1. Ba2CaUO6 (P21/c): DFT (LDA) mean atomic volume 15.5 A^3/atom
2. (101)-oriented Co3 Fe1 Ga2 surface (P4/mmm, tetragonal), 8.1 Å film: HISS average DOS within approximately ±0.2 eV of the Fermi level 0.227 states/eV per atom, spin polarisation near the Fermi level 27.47 %, maximum atom-resolved spin moment 3.391 μB
3. C6 Mn23 (Fm3̄m, cubic), cadmium substitutional on manganese (CdMn) (3-fold site), 1 in 23: DFT-PBEsol (remark: doubtful) average DOS within approximately ±0.4 eV of the Fermi level 1.021 states/eV per atom, spin polarisation near the Fermi level 3.78 %, net μ_spin per cell 8.907 μB, maximum atom-resolved spin moment 2.095 μB
4. Ba2VSe3S (P21): PET-OMat-S (machine-learned potential) E_f -1.49 eV per atom
5. CaAuGa (Imm2), (100) surface, 9.0 Å film: rMS-RPBEl (remark: doubtful: it includes the strain energy of another functional's geometry) surface energy σ 0.94 J/m2
6. Hf1 In1 Pt1 Rh1 (I4̄m2, tetragonal): MACE-MPA-0 (machine-learned potential) frequency of the lowest Γ-point optical mode (negative values denote imaginary frequencies) 80.47 cm⁻¹
7. Cu1 Si3 Y1 (P2/m, monoclinic): DFT-PBEsol average DOS within approximately ±0.2 eV of the Fermi level 0.209 states/eV per atom
8. dilithium metasilicate (Li₂SiO₃) (Cmc2₁, orthorhombic), (110) slab, 4.7 Å film: revTPSS (remark: doubtful: it includes the strain energy of another functional's geometry) surface energy σ 0.95 J/m2